{"compound": "SnGeS4", "space_group": "P21", "method": "hybrid DFT (HSE06)", "density [g/cm³]": 3.173, "mean distance to the nearest neighbour [Å]": 2.249, "lattice constant a [Å]": 5.999, "lattice constant b [Å]": 10.31, "lattice constant c [Å]": 6.185, "β of the conventional cell [°]": 119.0}
{"compound": "KH4WNS4", "space_group": "I-4", "method": "HSE06+D3", "density [g/cm³]": 2.764, "mean distance to the nearest neighbour [Å]": 1.759, "lattice constant a [Å]": 7.491, "lattice constant c [Å]": 7.907, "mean distance from the K site to its 4 nearest neighbours [Å]": 3.263}